Q: What does r2SCAN+rVV10 give for MgZnSe2 [P-4m2]?
A: The B0 is 58 GPa.

Task: estimate the r²SCAN result for ZrV3C [Pnma, #62].
Answer: B0 191 GPa